Simulation summary

orthorhombic HfZrNbN3 (Imm2, orthorhombic), (010) face, 6.7 Å film by PBEsol -> specific surface energy 1.6 J m⁻²
PtNi2 (I4/mmm), (100) surface, 5.3 Å film by MEAM (force field) -> specific surface energy 1.7 J m⁻²
cubic GdB12 (gadolinium dodecaboride) (Fm-3m, cubic), (001) face, 7.5 Å film by SevenNet-0 (machine-learned potential) -> specific surface energy 2.4 J m⁻²
cubic BAs (F-43m), (110) surface, 6.8 Å film by PBE+D3(BJ) (remark: doubtful: it includes the strain energy of another functional's geometry) -> specific surface energy 1.9 J m⁻²
orthorhombic TaNbSb2 (Imm2, orthorhombic), (100) face, 9.2 Å film by PBE (remark: doubtful: it includes the strain energy of another functional's geometry) -> specific surface energy 1.7 J m⁻²
fcc palladium, (110) face, 8.4 Å film by PBE -> specific surface energy 1.7 J m⁻² [expt.: Pd (fcc, Fm-3m): mean surface energy 2.1 J/m²]
θ-alumina, (100) face, 22.7 Å film by rigid-ion Morse (force field) -> specific surface energy 1.7 J m⁻² [expt.: Al2O3 (phase not stated): mean surface energy 0.905 J/m² (polycrystal)]
orthorhombic V2RuCoGe2 (Pmn21, orthorhombic), (100) face, 9.4 Å film by r2SCAN -> specific surface energy 1.9 J m⁻²